First-principles data

Crystal, Symmetry, Theory, Remark, Formation energy referenced to the C2 phases of Mg₂Sn₂PAs₃ and Mg₂Pb₂PAs₃ [meV per atom]
Mg₂SnPbPAs₃, "P1, No. 1", PBEsol0, doubtful: it includes the strain energy of another functional's geometry, -0.012